First-principles data

Crystal  Space group  Case  Functional  Remark  Result
GeO2  P42/mnm  slip by [001] on (110), slip between atomic layers separated by 0.70 Å  r²SCAN  not checked against measurements  unstable stacking fault energy γ_usf with in-plane relaxation also allowed 2014 mJ/m²; u_max/u_slip on the γ-line, relaxed both normal to the plane and sideways 0.5
IrAl intermetallic  Pm-3m  slip by 1/2[11-1] on (112)  PBEsol on r2SCAN geometries  not checked against measurements; the energy rises all the way to the end  unstable SFE with out-of-plane relaxation only 1580 mJ/m²
BAs  F-43m  slip by 1/2[1-10] on (111), shuffle-set slip, εzz = −3% (z along the slip-plane normal), with the work term for the corresponding constant stress  r²SCAN  not checked against measurements  unstable stacking fault energy γ_usf with in-plane relaxation also allowed 3182 mJ/m²; u_max/u_slip on the γ-line, relaxed both normal to the plane and sideways 0.5
indium arsenide InAs  F-43m  slip by 1/2[1-10] on (111), glide set  r²SCAN  not checked against measurements  unstable SFE with out-of-plane relaxation only 2829 mJ/m²; position of the unstable stacking fault as a fraction of the slip vector (normal relaxation only) 0.5; theoretical shear strength from the maximum slope of the γ-surface slip path, with relaxation only perpendicular to the slip plane 25.55 GPa
Ti  P63/mmc  slip by 1/3[1-100] on (0001), 2% biaxial compressive strain in the plane  PBEsol on r2SCAN geometries  not checked against measurements  unstable SFE with out-of-plane relaxation only 388 mJ/m²; GSFE at full slip (normal relaxation only) 312 mJ/m²
PtSi  Pnma  slip by [010] on (101), between atomic planes 1.53 Å apart, axes b < a < c  LDA on r2SCAN geometries  not checked against measurements  unstable stacking fault energy γ_usf with in-plane relaxation also allowed 681 mJ/m²
magnesium oxide MgO  Fm-3m  slip by 1/2[1-10] on (110), εzz = −3% (z ∥ plane normal), enthalpy at the corresponding fixed σzz  LDA on r2SCAN geometries  not checked against measurements  unstable SFE with out-of-plane relaxation only 1559 mJ/m²
gallium nitride GaN  F-43m  slip by 1/2[1-10] on (111), slip between the widely spaced atomic planes (shuffle)  LDA on r2SCAN geometries  not checked against measurements  unstable SFE with out-of-plane relaxation only 2474 mJ/m²
SiC  F-43m  slip by 1/6[11-2] on (111), in the glide set, under 3% tensile strain along the plane's normal, counting the work against that constant stress  HSE06 on r2SCAN geometries  not checked against measurements  unstable SFE with out-of-plane relaxation only 2945 mJ/m²; GSFE at full slip (normal relaxation only) -15.9 mJ/m²
Zr  P63/mmc  slip by 1/3[1-100] on (0001), εzz = −3% (z ∥ plane normal), enthalpy at the corresponding fixed σzz  RPBE on r2SCAN geometries  not checked against measurements  unstable SFE with out-of-plane relaxation only 302 mJ/m²; GSFE at full slip (normal relaxation only) 241 mJ/m²
palladium germanide PdGe  Pnma  slip by [010] on (101), interplanar spacing at the slip plane 1.60 Å, lattice parameters b < a < c  RPBE on r2SCAN geometries  not checked against measurements  unstable SFE with out-of-plane relaxation only 745 mJ/m²
CuAu intermetallic  P4/mmm  slip by 1/2[10-1] on (111)  LDA on r2SCAN geometries  not checked against measurements  unstable SFE with out-of-plane relaxation only 316 mJ/m²; GSFE at full slip (normal relaxation only) 179 mJ/m²